Compound & Space group & Method & Specific isochoric heat capacity c$_v$ at T = 298 K [J/(g K)] \\
\hline
ZnGeAsP & Cc, no. 9 & DFT-r2SCAN & 0.370 \\
CsHS$_2$O$_7$ & P$\bar{1}$, no. 2 & DFT-r2SCAN & 0.542 \\
Li4(OH)3Br & P21/m & DFT-r2SCAN & 1.14 \\
MnC4N6 & P42/mnm & DFT-r2SCAN & 0.939 \\
Ba$_2$Ni$_3$F$_{10}$ & C2/m, no. 12 & r2SCAN+U & 0.509 \\
Ba$_3$Bi$_2$(PO$_4$)$_4$ & C2/c, no. 15 & DFT-r2SCAN & 0.362 \\
KBaB$_5$O$_9$ & P2$_1$/c, no. 14 & DFT-r2SCAN & 0.598 \\
AgScP$_2$S$_6$ & P$\bar{3}$1c, no. 163 & r2SCAN+rVV10 & 0.523 \\
Cu$_2$InAlSe$_2$S$_2$ & P1, no. 1 & DFT-r2SCAN & 0.372 \\
Ca$_3$TeS$_2$ & P$\bar{3}$m1, no. 164 & r2SCAN+rVV10 & 0.450 \\
Cs$_2$KMnF$_6$ & I4/mmm, no. 139 & r2SCAN+U & 0.474 \\
Ca2AlSbO6 & P21/c & DFT-r2SCAN & 0.576 \\
Zn5In2S8 & I-4m2 & DFT-r2SCAN & 0.417 \\
Cs2AgF4 & Cmce & DFT-r2SCAN & 0.363 \\
MnRh$_2$Se$_4$ & Fd$\bar{3}$m, no. 227 & DFT-r2SCAN & 0.283 \\
elpasolite Rb$_2$NaCrF$_6$ & - & r2SCAN+U & 0.605 \\
Ti$_3$SeCl$_7$ & P3, no. 143 & r2SCAN+U+rVV10 & 0.536 \\
Cu$_3$VTe$_2$Se$_2$ & Cmm2, no. 35 & DFT-r2SCAN & 0.287 \\
RaPbSi$_2$O$_6$ & Cmcm, no. 63 & DFT-r2SCAN & 0.303 \\
BeSe (beryllium selenide) & P4$_2$/mnm, no. 136 & DFT-r2SCAN & 0.454 \\
LiVO(PO4) & Pnma & r2SCAN+U & 0.784 \\
KInBr$_4$ (potassium tetrabromoindate) & Pnna, no. 52 & r2SCAN+rVV10 & 0.307 \\
matlockite-type calcium hydride bromide & - & r2SCAN+rVV10 & 0.441 \\
Cu3ScS3 & R-3 & DFT-r2SCAN & 0.486 \\
kesterite Ag$_{2}$GeS$_{4}$Zn & - & DFT-r2SCAN & 0.378 \\
MgAs$_2$Te$_4$ & R$\bar{3}$m, no. 166 & r2SCAN+rVV10 & 0.248 \\
ZnO (zinc monoxide) & P3m1, no. 156 & DFT-r2SCAN & 0.489 \\
Rb$_2$CrF$_5$ & Pnma, no. 62 & r2SCAN+U & 0.546 \\
Na$_2$CoSe$_2$ & Ibam, no. 72 & DFT-r2SCAN & 0.455 \\
BaVO$_3$Cl & Pnma, no. 62 & DFT-r2SCAN & 0.437 \\
Cu$_3$VTeS$_3$ & R3m, no. 160 & DFT-r2SCAN & 0.386 \\
strontianite (strontium carbonate) & Pnma, no. 62 & DFT-r2SCAN & 0.550 \\